{"formula": "2-atom Mg nucleus on a Pt(111) substrate", "case": "lowest-energy structure lying parallel to the surface", "xc": "r2SCAN+rVV10", "remark": "the program warned about an electronic state", "closest Mg···Mg contact within the cluster [Å]": 3.54, "shortest bond length to surface Pt [Å]": 2.53, "overall charge state of the cluster from Bader charge analysis [e]": 2.77, "cluster-projected net spin moment, Hirshfeld scheme [Bohr magnetons]": 0.0, "cluster/support interaction energy with the isolated cluster kept at its adsorbed geometry (positive for attraction) [eV]": 6.59}